Calculated properties

According to PBEsol, a 5-atom Al cluster on Rh(111) (unreacted with the surface) (remark: the same calculation in r2SCAN+rVV10 missed its lab check; a larger cell may hold a lower, longer shape) has an energy of the heaped or upright form less the flat-lying form of 2.06 eV.

According to r2SCAN + harmonic transition-state theory, a dangling bond of Si3≡Si• type near the Si(001)/SiO2 interface (0.7 Å into the Si from interface 2, total charge +1, reaction: Si-H + H on an anion → bare Si + H2) (remark: one path at one site in one model; only H's modes are counted; no tunnelling; the same calculation in HSE06 missed its lab check) has a reverse H/D kinetic isotope effect at 125 °C of 1.9 and a reverse H/D kinetic isotope effect at 400 °C of 2.0.

According to PBEsol + harmonic transition-state theory on rescaled r2SCAN geometries and vibrations, a single O atom inserted into amorphous Al60Ti40 (mean across supercells, quantum tunneling not included) (remark: not checked against measurements; for H in metallic glasses such barriers are mostly above the measured ones; a learned potential made the glass; may be off by several orders of magnitude) has a log10 diffusivity (m²/s, 25 °C) of -37.2, a log10 diffusivity (m²/s, 100 °C) of -31.1 and a log10 diffusivity (m²/s, 400 °C) of -20.2.

At the B2GP-PLYP-D3(BJ)//ωB97X-D3(BJ) level, dissociative electron capture by gaseous MnOBr to give MnO + Br⁻ (remark: not checked against measurements) shows a 0 K thermochemical limit for the reaction of 0.16 eV.

At the HSE06 (relaxed in HSE06) level, interstitial H in amorphous In-Ga-Zn oxide (In:Ga:Zn = 5:1:6) (remark: a learned potential made the glass; not checked against measurements) shows a standard deviation over sites of the lowest single-hop barrier for proton transfer to another O, charge +1 of 0.27 eV.

According to rev-vdW-DF2//r2SCAN+rVV10, bis(ethylcyclopentadienyl)ruthenium adsorbed on a full inhibitor layer of acetylacetone (enol) (bound by Hacac + OH* → C5H7O2* + H2O; 3.0 per nm²), less one molecule per cell, on monoclinic ZrO2(-111), hydroxylated (4.5 bridging OH per nm²) (1.33 nm² periodic slab model) (remark: not checked against measurements; the reference layer relaxed to a lower form) has a molecular adsorption energy (negative if bound) of -0.74 eV.

At the r2SCAN level, a Zn atom (bonded to 5 O; 3.26 Å from the defect) at an O vacancy holding one H (charge +1; as H on metal; the missing O was bonded to 2 Ga and 2 Zn; nearest metals Ga at 1.8 Å, Ga at 1.9 Å, Zn at 2.6 Å, Zn at 3.3 Å and Zn at 3.6 Å) in amorphous InGaZnO4 of low density (5.24 g/cm³) (remark: not checked against measurements; a learned potential made the glass; without the cell's charged background, about 0.2 eV higher per unit of positive charge; with the core hole its sign may differ) shows an initial-state Zn 1s core-level binding energy shift relative to the Zn average in the defect-free film of -0.31 eV and an initial-state Zn 1s core-level shift (CLS) from the same atom's binding energy in the pristine structure of 0.02 eV.

At the PBEsol level, Cs1 Cu4 S3 (P4/mmm) (structure optimized with r2SCAN) shows a resistivity–mean free path product for transport along a, constant-λ approximation of 21.4 ×10⁻¹⁶ Ω m², a product of bulk resistivity and electron mean free path for current along c, with constant mean free path of 148 ×10⁻¹⁶ Ω m² and a ρ_0λ from the directionally averaged conductivity in the constant-mean-free-path approximation of 29.9 ×10⁻¹⁶ Ω m².

At the scalar-relativistic MP2 level, an isolated pair of neutral As and Hg atoms (lowest electronic state found, relative to the separate atoms) (remark: not checked against measurements) shows an interaction energy at a separation of 1.8 Å of 6.246 eV, an interaction energy at a separation of 2 Å of 2.591 eV, an interaction energy at a separation of 2.2 Å of 1.299 eV, an interaction energy at a separation of 2.4 Å of 0.658 eV, an interaction energy at a separation of 2.6 Å of 0.326 eV and an interaction energy at a separation of 2.8 Å of 0.160 eV.

According to ωB97M-V/SMD//B3LYP-D4 with no outer waters, [Mn(NO3)(OH)(H2O)4] (solvent: water) (octahedral, sextet, ligand bound by 1 O; ligand, in any protonation state: nitrate) has a Mn–O(ligand) Wiberg bond index of 0.12, a Wiberg bond order of the Mn–hydroxide bond of 0.34 and a Wiberg bond order between Mn and coordinated water of 0.13.

According to transition-state theory on HSE06-D3(BJ)//r2SCAN+rVV10, the etch step CH3F(g) → CH3 (on 1 O) + F (on 1 Ti) (CH3F breaking its C-F bond) on bare anatase TiO2(101) surface (in-plane supercell area: 1.16 nm2) (remark: not checked against measurements) has a log10 of the gas-surface reaction rate per open site in s⁻¹ at 1 Torr and 25 °C, gas phase as the initial state of -19.3, a log10 of the gas-surface reaction rate per open site in s⁻¹ at 1 Torr and 250 °C, gas phase as the initial state of -10.4, a log10 of the gas-surface reaction rate per open site in s⁻¹ at 1 Torr and 600 °C, gas phase as the initial state of -5.4, a log10 of the rate constant (s⁻¹) from the adsorbed state at 25 °C of -17.7, a log10 of the rate constant (s⁻¹) from the adsorbed state at 250 °C of -5.0 and a log10 of the rate constant (s⁻¹) from the adsorbed state at 600 °C of 1.7.

According to r2SCAN+rVV10, the P21/c monoclinic phase of HfO2 with Sc dopants on 6.25% of cation sites and Ta co-dopants on 6.25% (no applied stress, one SQS realization with cell contents Hf28Sc2Ta2O64) (remark: not checked against measurements) has an energy difference from the polar Pca2_1 phase, E − E(Pca2_1) of -44.8 meV per formula unit.

At the PBEsol level, rutile-structured TiO2 with 2 aluminum substituted for titanium and 1 missing oxygen atom per 16 formula units (film orientation: (110), biaxial strain: +1%, space group: Cm, configuration: lowest in energy found, axes: ideal rutile cell with a ≤ b) (remark: not checked against measurements; the rutile cell can't hold a distortion that may lower it; for one orientation of the dopants; the cell is polar, so this may be a frozen ferroelectric's response; undoped rutile TiO2 comes out much too soft; includes local shifts around the defects) shows an ionic polarisation using formal charges of 13.6 μC cm⁻².

At the harmonic transition-state theory on RPBE//rev-vdW-DF2 level, the reaction CH2NH2* → CHNH2* + H* on Si-terminated ZrSi2(021) (axes c < a < b) shows a 200 °C forward rate constant, log10(k/s⁻¹) of -0.3, a 300 °C forward rate constant, log10(k/s⁻¹) of 2.0, a 400 °C forward rate constant, log10(k/s⁻¹) of 3.6 and a lg(k_rev/s⁻¹) at 300 °C, site-normalised, unit coverages of 4.2.

According to r2SCAN, tin segregated at the Mo(001)∥TiN(001) coincidence interface (substitution at the most open Mo site, coverage one solute per 0.79 nm², 8 and 9 surface cells matched, relative rotation 45°, TiN strained -0.7% and -0.7%) (remark: not checked against measurements; an idealized interface, with no sites tried inside the TiN) has a segregation energy ΔE_seg from a bulk Mo substitutional site (negative if bound) of -0.03 eV.

According to RPBE//rev-vdW-DF2, SiHCl adspecies on the Si termination of tetragonal WSi2(112) (remark: the same calculation in rev-vdW-DF2 missed its lab check) has a reaction energy to form it from the gases SiH4, HCl and H2 of -0.93 eV.